Calculated properties

- (11-20)-oriented In4NP3 surface in R3m, slab thickness = 6.1 Å: SevenNet-l3i5 (machine-learned potential) surface energy 0.53 J/m2
- shandite Rh3Sn2S2 in R-3m, Bi substituting for S, 1 in 8: r2SCAN substitution energy 1.93 eV